DFT results

Q: What does DD-PBE0 on HSE06 geometries give for the (Fe_i–B_Si) defect complex in diamond cubic silicon (charge 0, spin 3/2, about C3v symmetry, nucleus: Si with 4 Si at 2.36 to 2.39 Å and 1 Fe at 2.81 Å, 2.81 Å from the atom with the most spin, mean of 3 alike) (remark: the isotropic part lacks core polarization)?
A: The isotropic ²⁹Si hyperfine coupling a is -7.45 MHz and the axial ²⁹Si hyperfine coupling b (A∥ = a + 2b) is 0.85 MHz.

Q: What does PBEsol on HSE06 geometries give for As on Si's site next to B on Si's site in alpha-quartz SiO2 in P3221 (charge -1, spin 1/2, about C1 symmetry, nucleus: Si with 4 O at 1.60 to 1.63 Å, 3.19 Å from the atom with the most spin) (remark: this charge is never the stable one; the isotropic part lacks core polarization)?
A: The isotropic ²⁹Si hyperfine coupling a is -8.72 MHz and the axial ²⁹Si hyperfine coupling b (A∥ = a + 2b) is -2.32 MHz.